First-principles data

- amorphous InGaZnO4, O atom (bonded to 1 Ga and 2 Zn; 1.80 Å from the defect) at interstitial H (charge -1; as a hydroxyl; nearest metals Zn at 2.1 Å, Ga at 2.4 Å, In at 2.5 Å, Zn at 2.6 Å and Zn at 2.7 Å): DFT (r2SCAN) (remark: not checked against measurements; a learned potential made the glass; metals trap two of the electrons, and in HSE06 such forms are almost never as stable as charge +1; includes a lasting rearrangement of the glass; without the cell's charged background, about 0.2 eV higher per unit of positive charge; with the core hole its sign may differ) O 1s BE shift (initial state only) vs. mean O BE of the defect-free film 0.26 eV, O 1s binding energy shift in the initial-state approximation, relative to the same atom without the defect 0.44 eV